HSE06 hybrid DFT gives Bi2Mg2Sr [I4/mmm] a calculated lowest direct bandgap of 0.59 eV, a calculated band gap with SOC of 0.16 eV and a calculated lowest direct energy gap with spin–orbit effects of 0.24 eV.
r2SCAN meta-GGA gives AsLa3O3 [C2/m] a Bader volume averaged over La sites of 20.9 Å3, a Bader volume averaged over As sites of 37.6 Å3 and a Bader volume averaged over O sites of 15.9 Å3.
r2SCAN meta-GGA predicts that the 119Sn Mössbauer spectrum of Ca2CuSn [P4/mmm] has a Sn isomer shift relative to CaSnO3 or SnO2 of 2.19 mm/s, a quadrupole splitting (QS) at the Sn site of 1.68 mm/s, a principal component of the electric field gradient at the tin site of -20.3 ×10²¹ V/m² and a η of the EFG at Sn of 0.00.
r2SCAN meta-GGA gives CaCuF6Rb2 [P4/mmm] an energy offset ΔE to the next same-spin valence band of 1.24 eV.
r2SCAN meta-GGA predicts that Ag2CrO5 [C2/c] has a NN Cr–O separation of 1.64 angstrom and a NN Ag–O separation of 2.08 angstrom.
r2SCAN meta-GGA gives Ba4CaH10 [R-3m] a VB1–VB2 splitting of 0.79 eV.
r2SCAN meta-GGA predicts that Cu4PtSi [C2/m] has a Fermi-level DOS projected onto Pt 5d orbitals (per eV per Pt atom) of 0.33, a Fermi-level DOS projected onto Cu 3d orbitals (per eV per Cu atom) of 0.12 and a Fermi-level DOS projected onto Si 3p orbitals (per eV per Si atom) of 0.46.
r2SCAN meta-GGA gives CaInLaMg [F-43m] a Bader volume averaged over Ca sites of 16.2 Å3, a Bader volume averaged over La sites of 29.7 Å3, a Bader volume averaged over Mg sites of 28.4 Å3 and a Bader volume averaged over In sites of 46.0 Å3.
r2SCAN meta-GGA gives Ga3PdPt4Y2 [P-4m2] an imaginary dielectric function ε_2 (interband only) at 3 eV of 10 and an imaginary dielectric function ε_2 (interband only) at 5 eV of 7.7.
r2SCAN meta-GGA gives CoFeTa [Imma] an absorption cross section per particle volume (C_abs/V) for a small sphere immersed in water, 400 to 700 nm of 12 μm²/μm³ and an absorption cross section per particle volume (C_abs/V) for a small sphere immersed in water, 700 to 1350 nm of 3.7 μm²/μm³.
r2SCAN meta-GGA gives CGeTi3 [Pnma] a lightness in the CIE L*a*b* color space of 74, a redness (a*) of 1, a b* of 1 and a chroma (C*_ab) of 2.
r2SCAN meta-GGA gives ordered Hf0.5Ti0.5Ta7 [Cmmm] a size of the Ti NMR quadrupolar coupling C_Q of 6.08 MHz and a max. NQR freq. (Ti) of 1.30 MHz.
r²SCAN+rVV10 predicts that AsBa7S5 [Cmcm] has a NN Ba–S separation of 3.11 angstrom and a NN Ba–As separation of 3.31 angstrom.
r2SCAN meta-GGA gives C5HfTa5 [C2/m] a K_0 of 290 GPa.
r²SCAN+rVV10 predicts that C18H24MgN2O10 [P-1] has a VB1–VB2 splitting of 0.27 eV.
r²SCAN+rVV10 gives C28H26N4NiS4 [P-1] a ΔE_hull of 195 meV atom⁻¹, a cohesive energy of 4.98 eV atom⁻¹ and a crystal density of 1.57 g/cm^3.